Computed values

At the PBEsol + dilute-defect thermodynamics level, Ni5Al3 (Cmmm) (0.2 at.% excess Al, with the a axis shorter than b) (remark: the same calculation in r2SCAN missed its lab check on diffusion in compounds; a lower path may exist; a lower form of the defect may exist) shows an effective activation energy for diffusion along a via the Ni antisite-vacancy pair at 300 °C (formation + migration) of 4.79 eV.